- gas-phase conversion of GeH3NH2 to GeH2(NH2)2 via protonolysis by NH3 with release of H2: ωB97X-D3(BJ) interatomic distance R(Ge-N) of the newly created bond in the first product 1.83 Å, Mayer bond order (MBO) of the newly formed Ge–N bond in the first product 1.08, q_Hirshfeld(Ge) in product 1 0.40 e, length of the new H-H bond in the second product 0.76 Å, MBO of the newly formed H–H bond in the second product 1.00